We ran HSE on a vacant arsenic site near the boundary between the HfO2 overlayer and indium-terminated InAs(001) (5.0 Å into the InAs from interface 1, the upper cation-terminated (001) face of InAs against HfO2, site bonded to 4 In) (remark: one site in one model; one charge is only metastable; this method missed its lab check; includes rebonding) and found that its vertical charge transition level above the InAs VBM (charge -1 → -2) is 1.26 eV, its relaxation energy after the vertical transition from charge -1 to -2 is 0.16 eV, its vertical charge transition level above the InAs VBM (charge -2 → -1) is 0.94 eV, its relaxation energy after the vertical transition from charge -2 to -1 is 0.17 eV and its 1D configuration coordinate offset ΔQ, charge states -1/-2 is 5.9 amu^½ Å.